Calculated properties

Task: estimate the HSE06 result for hydrogen interstitial near the heterointerface of an amorphous HfO2 film on amorphous In3GaZn2O8 (3.6 Å into the amorphous In3GaZn2O8 from interface 2, bonded to 1 O at charge +1, bonded to 1 Ga + 1 In at charge -1) (remark: one site in one model; one charge is only metastable; its depth differs with its charge; this method missed its lab check).
Answer: thermodynamic charge-state transition energy (+1/-1) measured from the valence band top of amorphous In3GaZn2O8 3.34 eV, energy from the +1/-1 transition level up to the amorphous In3GaZn2O8 CBM -1.08 eV, thermodynamic charge-state transition energy (+1/-1) measured from the valence band top of amorphous HfO2 3.45 eV and energy from the +1/-1 transition level up to the amorphous HfO2 CBM 2.11 eV

Q: What does HISS give for an In vacancy with added 2 H near the interface of amorphous Al2O3 on amorphous In3GaZn2O8 (2.3 Å into the amorphous In3GaZn2O8 from interface 1) (remark: one site in one model; the same calculation in HSE06 missed its lab check)?
A: The thermodynamic charge-state transition energy (+2/+1) measured from the valence band top of amorphous In3GaZn2O8 is 1.32 eV and the thermodynamic charge-state transition energy (+1/-1) measured from the valence band top of amorphous In3GaZn2O8 is 2.18 eV.